Calculated properties

r2SCAN+rVV10 predicts that the (100) surface of uzonite (As4S5) has a specific surface energy of 0.16 J/m^2.
r2SCAN meta-GGA predicts that the Mg2SnO4(010) surface (space group Pbam) has a specific surface energy of 1.14 J/m^2.
r2SCAN+rVV10 predicts that the tetragonal Y2Ge2O7(201) surface (remark: perhaps lowered by a distortion) has a specific surface energy of 1.55 J/m^2.
r2SCAN+rVV10 gives the NaBiSe2(103) surface (space group I41/amd) a specific surface energy of 0.43 J/m^2.
r2SCAN meta-GGA predicts that the Rb2K4O(001) surface (space group I4/mmm) has a specific surface energy of 0.09 J/m^2.
r2SCAN meta-GGA gives the BaGa2SiS6(010) surface (space group P1) a specific surface energy of 0.41 J/m^2.
r2SCAN meta-GGA gives the AlCl3(411) surface (space group I4132) a specific surface energy of 0.09 J/m^2.
r2SCAN+rVV10 predicts that the K2Sr6Cd7Ge39(10-11) surface (space group R3) (remark: may be polar) has a specific surface energy of 0.77 J/m^2.